Simulation summary

r²SCAN+rVV10 predicts that tetragonal Ac6AgS4 (I4/mmm, #139) has a ρ_calc of 7.87 g cm⁻³ and a cohesive energy (E_coh) of 5.18 eV/atom.